crystal; case; method; remark; result
pristine Ru(0001); "reaction HfCp(NMe2)3 → Hf(C5H5)(NMe2)2* + NMe2* (HfCp(NMe2)3 = (cyclopentadienyl)tris(dimethylamido)hafnium) at a full inhibitor layer of 1-hexyne (bound by BuCCH → C6H9* + ½ H2; 6.3 per nm²), less one molecule per cell,, 1.57 nm² surface unit cell, gas-phase pressure of 10 Pa"; transition-state theory on r2SCAN+rVV10; "not checked against measurements; a structure isn't fully relaxed; a surface atom is drawn up, over an unknown barrier; from a constrained structure, not a true saddle; the final products' energy is unknown; with estimated vibrations"; "log10 of the site-normalized net reaction rate in s⁻¹ at 150 °C, with competing channels neglected -81.1; log10 of the site-normalized net reaction rate in s⁻¹ at 250 °C, with competing channels neglected -67.0; log10 of the site-normalized net reaction rate in s⁻¹ at 350 °C, with competing channels neglected -57.3"
methylated amorphous SiO2 (a model of SiOCH), with 2.8 Si-CH3 and 1.4 OH per nm²; "reaction O-H* + Ru(dmbd)(CO)3 → O-Ru(CO)3(dmbd·H)* (Ru(dmbd)(CO)3 = tricarbonyl(2,3-dimethylbutadiene)ruthenium) at a full inhibitor layer of (dimethylamino)trimethylsilane (bound by SiMe3(NMe2) + H* → SiC3H9* + C2H7N; 0.7 per nm²), 1.45 nm² cell, gas at 10 Pa"; transition-state theory on r2SCAN+rVV10; "not checked against measurements; an unconfirmed saddle; one patch of a glass that a learned potential made; the product can fall back, so it assumes a further step that takes 1 s; the slab may have a lower form; with estimated vibrations"; "log10 of the site-normalized net reaction rate in s⁻¹ at 150 °C, with competing channels neglected -18.4; log10 of the site-normalized net reaction rate in s⁻¹ at 250 °C, with competing channels neglected -17.4; log10 of the site-normalized net reaction rate in s⁻¹ at 350 °C, with competing channels neglected -17.1"
amorphous Si3N4 with 4.3×10¹⁴ cm⁻² NH2 and 4.3×10¹⁴ cm⁻² NH; "reaction N-H* + MoO2Cl2 → N-MoO2Cl* + HCl at a full inhibitor layer of acetic acid (bound by AcOH + NH2* → C2H3O2* + NH3; 4.3 per nm²), less one molecule per cell,, 1.16 nm² surface unit cell, gas-phase pressure of 10 Pa"; transition-state theory on optB88-vdW//r2SCAN+rVV10; "not checked against measurements; its edge-sharing tetrahedra may be unusually reactive; one patch of a glass that a learned potential made; the slab has a lower form; with estimated vibrations"; "log10 of the site-normalized net reaction rate in s⁻¹ at 250 °C, with competing channels neglected 0.8; log10 of the site-normalized net reaction rate in s⁻¹ at 400 °C, with competing channels neglected 0.5; log10 of the site-normalized net reaction rate in s⁻¹ at 550 °C, with competing channels neglected 0.3"
pristine Cu(111); "reaction Ru(tmm)(CO)3 → Ru(tmm)(CO)2* + CO* (Ru(tmm)(CO)3 = tricarbonyl(trimethylenemethane)ruthenium) at a full inhibitor layer of 1-hexyne (bound by BuCCH → C6H9* + ½ H2; 6.1 per nm²), 1.48 nm² surface unit cell, gas-phase pressure of 10 Pa"; transition-state theory on rev-vdW-DF2//r2SCAN+rVV10; "not checked against measurements; a surface atom is drawn up, over an unknown barrier; from a constrained structure, not a true saddle; its electronic state is in doubt; the final products' energy is unknown; with estimated vibrations"; "log10 of the site-normalized net reaction rate in s⁻¹ at 150 °C, with competing channels neglected -38.1; log10 of the site-normalized net reaction rate in s⁻¹ at 250 °C, with competing channels neglected -30.9; log10 of the site-normalized net reaction rate in s⁻¹ at 350 °C, with competing channels neglected -26.0"
a-HfO2 (6.7 OH/nm²); "reaction [C4H9O3P]H* + HfI4 → [C4H9O3P]HfI3* + HI at a full inhibitor layer of butylphosphonic acid (bound by BuPO3H2 + OH* → PC4H10O3* + H2O; 3.3 per nm²), less one molecule per cell,, 1.19 nm² surface unit cell, gas-phase pressure of 10 Pa"; transition-state theory on HSE06-D3(BJ)//r2SCAN+rVV10; "not checked against measurements; one patch of a glass that a learned potential made; with estimated vibrations"; "log10 of the site-normalized net reaction rate in s⁻¹ at 150 °C, with competing channels neglected 0.6; log10 of the site-normalized net reaction rate in s⁻¹ at 250 °C, with competing channels neglected 2.9; log10 of the site-normalized net reaction rate in s⁻¹ at 350 °C, with competing channels neglected 3.8"
pristine W(110); "reaction [C2H5O]* + HfI4 → I* + [C2H5O]HfI3 at a full inhibitor layer of ethanol (bound by EtOH → C2H5O* + ½ H2; 6.7 per nm²), 1.48 nm² surface unit cell, gas-phase pressure of 10 Pa"; transition-state theory on r2SCAN+rVV10; "not checked against measurements; a lower path may exist; from a constrained structure, not a true saddle; the separated products may be too high; with estimated vibrations"; "log10 of the site-normalized net reaction rate in s⁻¹ at 150 °C, with competing channels neglected -2.0; log10 of the site-normalized net reaction rate in s⁻¹ at 250 °C, with competing channels neglected -2.0; log10 of the site-normalized net reaction rate in s⁻¹ at 350 °C, with competing channels neglected -2.0"
amorphous TiO2 with 4.1 OH per nm²; reaction O-H* + RuCpEt(CO)2 → O-RuEt(CO)2* + CpH (RuCpEt(CO)2 = dicarbonyl(cyclopentadienyl)(ethyl)ruthenium), 1.46 nm² cell, gas at 10 Pa; transition-state theory on HSE06-D3(BJ)//r2SCAN+rVV10; "r2SCAN+rVV10 missed its lab check on sticking probabilities; a higher saddle may lie on the way; one patch of a glass that a learned potential made; with estimated vibrations"; "log10 of the site-normalized net reaction rate in s⁻¹ at 150 °C, with competing channels neglected -6.8; log10 of the site-normalized net reaction rate in s⁻¹ at 250 °C, with competing channels neglected -5.2; log10 of the site-normalized net reaction rate in s⁻¹ at 350 °C, with competing channels neglected -4.2; log10 of the site-normalized net reaction rate in s⁻¹ at 450 °C, with competing channels neglected -3.5"
amorphous Al2O3 with 7.2 OH per nm²; reaction O-H* + CoCp2 → O-Co(C5H5)* + CpH (CoCp2 = bis(cyclopentadienyl)cobalt), 1.11 nm² cell, gas at 10 Pa; transition-state theory on optB88-vdW//r2SCAN+rVV10; "r2SCAN+rVV10 missed its lab check on sticking probabilities; a spin crossing wasn't calculated; its electronic state is in doubt; one patch of a glass that a learned potential made; the slab has a lower form"; "log10 of the site-normalized net reaction rate in s⁻¹ at 150 °C, with competing channels neglected -9.1; log10 of the site-normalized net reaction rate in s⁻¹ at 250 °C, with competing channels neglected -6.6; log10 of the site-normalized net reaction rate in s⁻¹ at 350 °C, with competing channels neglected -5.0; log10 of the site-normalized net reaction rate in s⁻¹ at 450 °C, with competing channels neglected -3.8"
pristine Mo(110); "reaction C5HF6O2* + H2 → Hhfac + H* at a full inhibitor layer of hexafluoroacetylacetone (enol) (bound by Hhfac → C5HO2F6* + ½ H2; 2.6 per nm²), 1.54 nm² surface unit cell, gas-phase pressure of 10 Pa"; transition-state theory on optB88-vdW//r2SCAN+rVV10; "r2SCAN+rVV10 missed its lab check on layers' densities and losses; the loss may only thin the layer"; "log10 of the site-normalized net reaction rate in s⁻¹ at 150 °C, with competing channels neglected -27.3; log10 of the site-normalized net reaction rate in s⁻¹ at 250 °C, with competing channels neglected -18.4; log10 of the site-normalized net reaction rate in s⁻¹ at 350 °C, with competing channels neglected -13.7; log10 of the site-normalized net reaction rate in s⁻¹ at 450 °C, with competing channels neglected -10.4"
hydroxylated m-ZrO2(-111) with 4.5 bridging OH/nm²; "reaction O-[C3H9Si]* + Ru(EtCp)2 → O-Ru(EtCp)* + [C3H9Si]EtCp (Ru(EtCp)2 = bis(ethylcyclopentadienyl)ruthenium) at a full inhibitor layer of (dimethylamino)trimethylsilane (bound by SiMe3(NMe2) + H* → SiC3H9* + C2H7N; 3.0 per nm²), 1.33 nm² surface unit cell, gas-phase pressure of 10 Pa"; transition-state theory on ωB97M-V//r2SCAN+rVV10; "not checked against measurements; from a constrained structure, not a true saddle; the final products' energy is unknown; with estimated vibrations"; "log10 of the site-normalized net reaction rate in s⁻¹ at 150 °C, with competing channels neglected -75.1; log10 of the site-normalized net reaction rate in s⁻¹ at 250 °C, with competing channels neglected -61.1; log10 of the site-normalized net reaction rate in s⁻¹ at 350 °C, with competing channels neglected -51.6"
bare TiN(100) slab; "reaction [C4H12NSi]* + Hf(NMe2)4 → NMe2* + [C4H12NSi]Hf(NMe2)3* (Hf(NMe2)4 = tetrakis(dimethylamido)hafnium) at a full inhibitor layer of bis(dimethylamino)dimethylsilane (bound by SiMe2(NMe2)2 → SiC4H12N* + C2H6N*; 1.1 per nm²), less one molecule per cell,, 1.78 nm² surface unit cell, gas-phase pressure of 10 Pa"; transition-state theory on r2SCAN+rVV10; "not checked against measurements; from a constrained structure, not a true saddle; its electronic state is in doubt; the final products' energy is unknown; with estimated vibrations"; "log10 of the site-normalized net reaction rate in s⁻¹ at 150 °C, with competing channels neglected -48.0; log10 of the site-normalized net reaction rate in s⁻¹ at 250 °C, with competing channels neglected -36.4; log10 of the site-normalized net reaction rate in s⁻¹ at 350 °C, with competing channels neglected -28.4"
bare C54-TiSi2(001); "reaction [C4H10O3P]H* + Hf(NMe2)4 → [C4H10O3P]Hf(NMe2)3* + HNMe2 (Hf(NMe2)4 = tetrakis(dimethylamido)hafnium) at a full inhibitor layer of butylphosphonic acid (bound by BuPO3H2 → PC4H10O3* + H*; 3.8 per nm²), 1.57 nm² cell, gas at 10 Pa"; transition-state theory on rev-vdW-DF2//r2SCAN+rVV10; "not checked against measurements; from a constrained structure, not a true saddle; other bonds change too; the slab has a lower form; the top may be a constrained point on the way into the layer; with estimated vibrations"; "log10 of the site-normalized net reaction rate in s⁻¹ at 150 °C, with competing channels neglected -3.2; log10 of the site-normalized net reaction rate in s⁻¹ at 250 °C, with competing channels neglected -3.9; log10 of the site-normalized net reaction rate in s⁻¹ at 350 °C, with competing channels neglected -4.3"